[PBE] rock-salt rubidium bromide: lattice parameter a = 7.019 Å, theoretical density = 3.177 g/cc, avg. NN distance rNN = 3.509 Å, min. Br–1NN distance = 3.509 Å, longest Br–neighbour distance in the first coordination sphere = 3.509 Å; vs measured: a = 6.88 Å (rock salt), density 3.351 g/cm³ (single crystal, 298 K)